compound, symmetry, system, functional, remark, result
interstitial O near the interface of amorphous HfO2 on amorphous InGa3Zn2O8, -, "0.7 Å into the amorphous HfO2 from interface 1, bonded to 1 O at charge +2, bonded to 2 Hf + 2 Zn at charge -2, Fermi level at the VBM of amorphous InGa3Zn2O8, against O2 molecules", HISS, one site in one model; includes a wider rearrangement of the stack; not checked against measurements, defect formation energy in charge state -1 3.41 eV; defect formation energy in charge state -2 5.48 eV
Ni2Al3, P-3m1, "Ga on Al's site, the lowest of the inequivalent sites", DFT (r2SCAN), -, Bader charge on Ga -0.04 e; magnetic moment on the Ga atom 0 Bohr magnetons; V_rel -0.2 Å^3; shortest gallium-nickel distance 2.43 Å; shortest gallium-aluminum distance 2.71 Å
reactant complex of the gas-phase ligand exchange AlH(C2H5)2 + AlH3 → AlH2(C2H5) + AlH2(C2H5), -, spin multiplicity 1, ωB97X-D3(BJ), -, entropy relative to the separated reactants at 298 K and 1 bar -164.3 J/(mol K); length of the additional Al–Al bond between the two reactants 2.60 Å; aluminum–aluminum Mayer bond order for the additional bond joining the two reactants 0.35; additional inter-reactant H–Al bond distance 1.72 Å; Mayer bond order (MBO) of the additional H–Al bond linking the reactants 0.50; sum of Hirshfeld charges on the atoms of the first reactant 0.05 e
amorphous GaZnO_x (Ga/Zn = 5/1), -, "Ga atom (bonded to 4 O; to 5 O without the defect; 3.99 Å from the defect) at an O vacancy (charge +2; the missing O was bonded to 2 Ga and 1 Zn; nearest metals Ga at 1.6 Å, Ga at 2.4 Å, Zn at 2.8 Å, Ga at 3.4 Å and Ga at 3.6 Å)", HSE06 on r2SCAN geometries, such values missed their lab check; a learned potential made the glass, ⁷¹Ga quadrupolar coupling constant C_Q 33.5 MHz
bixbyite yttria, -, "Zr–Zr complex (Zr_{Y}–Zr_{Y}), lowest-energy structure taken separately for each charge", DD-r2SCAN, the supercell may bias an open shell's anisotropy; not checked against measurements, "minimum dE_f/dε over defect orientations for biaxial tensile strain in the (001) plane, q = -1, E_F at the VBM 48 meV/%; (dE_f/dε_∥)_max over orientations, (001) biaxial strain, tension positive, q = -1, E_F = E_VBM 65 meV/%; strain derivative of the defect formation energy for uniaxial stress along [110] (tensile strain positive), charge state -1, E_F at the VBM, minimum over defect orientations -11 meV/%; formation energy change per unit tensile strain under [110] uniaxial stress, highest value over orientations, q = -1, E_F at the valence band maximum 50 meV/%"
anatase (titania), -, "Mg–N complex (Mg_{Ti}–N_{O}), charge 0, C1 symmetry, local vibrational mode: the only one, mainly a stretch of O-N", DFT (r2SCAN), -, fractional contribution to the kinetic energy of the mode from one oxygen atom located 1.37 Å from the defect nitrogen 0.50; fraction of the mode's kinetic energy localized on the defect's N atom 0.49; polar angle θ of the displacement relative to c (defect N) 49 deg
"α-quartz SiO2(10-10) with 7.6 vicinal silanols per nm², after adsorbing 0.8 HF per nm²", -, "removal of one surface atom as H2O(g), 1.31 nm² supercell", HSE06//r2SCAN+rVV10, not checked against measurements; an upper bound, "energy cost of removal at the easiest site found, with any ligands abstracted from the surface 0.47 eV"
diamond-cubic Ge, Fd-3m, "Bi on Ge's site next to N on Ge's site, in its lowest form at each charge", hybrid DFT (HSE06), -, "relaxation volume ΔV_rel of the 0 charge state -8.7 Å^3; strain derivative of the formation energy in charge state 0 under tensile biaxial strain in the (001) plane 51 meV/%; lowest slope of formation energy vs. tensile strain among defect orientations, uniaxial stress along [110], charge 0 -38 meV/%; strain sensitivity of the defect formation energy under [110] uniaxial tensile stress, signed maximum over orientations (q = 0) 88 meV/%"